Calculated properties

When Zr₆WN₈ in Fm3̄m is calculated with r2SCAN (remark: the magnetic order is undecided), the maximum local magnetic moment is 0.18 Bohr magnetons, the saturation magnetization is 0.03 T, the absolute value of the spin polarization at EF is 12 % and the ferromagnetic stabilization energy relative to the lowest competing magnetic order is -1.9 meV per magnetic atom. We ran self-consistent phonons (a learned potential corrected by r2SCAN+rVV10, on DFT's structure as the potential relaxed it when warm) on CdAs₂ in I4₁22 (temperature: 300) and found that its minimum static SCPH frequency in the supercell at 300 K with a machine-learned potential corrected to r2SCAN is 25 1/cm, its static frequency of the softest cell-doubling mode at 300 K (SCPH, r2SCAN-corrected potential) is 25 1/cm, its static ω(Γ) of the lowest optical branch at T = 300 K (SCPH, ML potential corrected to r2SCAN) is 48 1/cm, its static frequency of the lowest zone-center optical phonon, if polar, at 300 K (SCPH, r2SCAN-corrected potential) is 48 1/cm, its anharmonicity measure σ at 300 K from SCPH with an r2SCAN+rVV10-corrected potential is 0.22 and its volume at 300 K from SCPH with an r2SCAN-corrected machine-learned potential is 25.08 Å³ per atom. When Ba3SnTe4Br2 in Cmc21 is calculated with r2SCAN, the V/N is 42.6 Å³ per atom. We ran HSE06 on SmPaO₄ in P4/mmm and found that its enthalpy of formation is -3.84 eV atom⁻¹. We ran r2SCAN on NaRh₃Ga₂ in P6/mmm and found that its V/N is 16.9 Å³ per atom. We ran r2SCAN+D4 on As₂Te₂S in R3̄m and found that its V/N is 25.8 Å³ per atom. We ran PBEsol on LiBa₃Nb₂O₅(BO₃)₂F in Amm2 and found that its shear modulus of elasticity is 28 GPa and its elastic modulus (E) is 76 GPa. We ran r2SCAN+U on inverse spinel NiAl₂O₄ in Imma and found that its enthalpy of formation is -2.77 eV atom⁻¹. Experiment gives NiAl2O4 (Fd-3m) a formation enthalpy of -2.845 eV/atom (298 K). We ran r2SCAN on AgUS₃ in C2/m and found that its shear modulus of elasticity is 15 GPa and its elastic modulus (E) is 38 GPa. We ran r2SCAN on ZrNb2C3 in C2/m and found that its crystal density is 7.35 g/cc, its energy relative to competing phases is 8 meV/atom, its cohesive energy is 7.67 eV atom⁻¹ and its Fermi-level density of states is 0.29 per eV per atom. When a (110)-oriented Ag₃Sn₂Si₃P₆ surface in I4̄3m is calculated with r2SCAN (remark: may be polar), the surface formation energy is 0.84 J m⁻². We ran r2SCAN on SrCa3Si8 in P-3m1 and found that its bulk elastic modulus is 64 GPa. When WFeSi in F4̄3m is calculated with r2SCAN, the bulk elastic modulus is 251 GPa. We ran r2SCAN on Pd₂Ga in Pnma and found that its total magnetic moment per atom is 0.00 μB/atom. We ran vdW-DF-cx on Re2PS4I2 in P-1 and found that its enthalpy of formation is -0.40 eV atom⁻¹. When ordered Hf₀.₅Zr₂.₅N₂ in C2/m is calculated with the Boltzmann equation for a metal (on r2SCAN's electron-phonon coupling, with PBEsol's spin-orbit correction), the r2SCAN electron mean free path at 300 K, including any spin-orbit correction is 3.4 nm, the intrinsic (phonon-limited) resistivity ρe-ph at T = 300 K (r²SCAN plus SOC correction, if any) is 55.38 μΩ·cm, the electrical resistivity of a square nanowire 8 nm wide at 300 K (r2SCAN, with any SOC correction) is 44.0 μΩ·cm, the Drude relaxation time at 300 K is 7.7 fs, the r2SCAN electrical resistivity anisotropy ratio (max/min, including any SOC correction) is 3.19 and the phonon-limited resistivity at 300 K along the most conductive direction (r2SCAN, with any spin-orbit correction) is 33.80 μΩ·cm.